Simulation summary

When P63/mmc Re(10-10) on I4/mmm Sr3Ti2O7(001) is calculated with r2SCAN+rVV10 with HSE06 band edges (remark: this method failed a lab check: a barrier's change between two metals on one substrate), the n-type SBH is 0.138 eV and the p-type SBH is 3.31 eV. We ran r2SCAN+rVV10 with HSE06 band edges on a film of TiN(100) (Fm-3m) on SrCaSi(100) (Pnma) (remark: this method failed a lab check: a barrier's change between two metals on one substrate) and found that its n-type SBH is 0.665 eV and its p-type SBH is 0.177 eV. We ran r2SCAN+rVV10 with HSE06 band edges on a film of Ir(100) (Fm-3m) on Al2O3(100) (C2/m) (remark: this method failed a lab check: a barrier's change between two metals on one substrate) and found that its n-type SBH is 3.06 eV and its p-type SBH is 3.58 eV. We ran r2SCAN+rVV10 with HSE06 band edges on a film of Co2AlSi2(11-20) (P-3m1) on MoS2(0001) (P63/mmc) (remark: this method failed a lab check: a barrier's change between two metals on one substrate) and found that its n-type SBH is 0.515 eV and its p-type SBH is 0.931 eV. We ran r2SCAN+rVV10 with HSE06 band edges on the Ru(0001)–Sb2Te3 monolayer interface (remark: the sheet didn't stay whole; this method failed a lab check: a barrier's change between two contacts, against spectra) and found that its n-type SBH is -0.316 eV and its p-type SBH is 1.05 eV. We ran r2SCAN+rVV10 with HSE06 band edges on a film of Ba3SnO(111) (Pm-3m) on BN(0001) (P63/mmc) (remark: this method failed a lab check: a barrier's change between two metals on one substrate) and found that its n-type SBH is 2.26 eV and its p-type SBH is 3.26 eV. When a film of Pt2Si3(0001) (P63/mmc) on SrZrN2(10-14) (R-3m) is calculated with r2SCAN+rVV10 with HSE06 band edges (remark: this method failed a lab check: a barrier's change between two metals on one substrate), the n-type SBH is -0.312 eV and the p-type SBH is 1.46 eV. We ran r2SCAN+rVV10 with HSE06 band edges on Im-3m Nb(110) on P42/nmc Zn3P2(100) (remark: this method failed a lab check: a barrier's change between two metals on one substrate) and found that its n-type SBH is 0.776 eV and its p-type SBH is 0.396 eV. When the WSi2–InAs(110) interface is calculated with r2SCAN with HSE06 band edges (remark: this method failed a lab check: a barrier's change between two contacts on one III–V crystal; this method failed a lab check: a barrier's change between two nitrides or other such compounds on Si or Ge), the n-type SBH is -0.643 eV and the p-type SBH is 0.892 eV. We ran r2SCAN+rVV10 with HSE06 band edges on the Co(0001)–MoSSe monolayer (Se side down) interface (remark: this method failed a lab check: a barrier's change between two contacts, against spectra) and found that its n-type SBH is 0.813 eV and its p-type SBH is 1.13 eV. We ran r2SCAN+rVV10 with HSE06 band edges on a film of CuMnAs(100) (P4/nmm) on Ba2Bi2O5(100) (P21/c) (remark: this method failed a lab check: a barrier's change between two metals on one substrate) and found that its n-type SBH is 0.581 eV and its p-type SBH is 2.15 eV. We ran r2SCAN+rVV10 with HSE06 band edges on ZrSiO4(100) with a Pt(111) overlayer and found that its n-type SBH is 2.79 eV. When Fm-3m Pt(100) on Pnma CaZrO3(100), fit 4 is calculated with r2SCAN+rVV10 with HSE06 band edges (remark: this method failed a lab check: a barrier's change between two metals on one substrate), the n-type SBH is 2.51 eV and the p-type SBH is 3.12 eV. We ran r2SCAN+rVV10 with HSE06 band edges on P63/mmc Re(10-11) on Pbcn MgNb2O6(100) (remark: this method failed a lab check: a barrier's change between two metals on one substrate) and found that its n-type SBH is 1.63 eV and its p-type SBH is 3.55 eV. We ran r2SCAN+rVV10 with HSE06 band edges on Hf-terminated SrHfO3(101) with an Au(111) overlayer and found that its n-type SBH is 3.32 eV. When VN on InGaAs2(001) is calculated with r2SCAN with HSE06 band edges (remark: this method failed a lab check: a barrier's change between two contacts on one III–V crystal; this method failed a lab check: a barrier's change between two nitrides or other such compounds on Si or Ge), the n-type SBH is -0.00953 eV and the p-type SBH is 0.528 eV.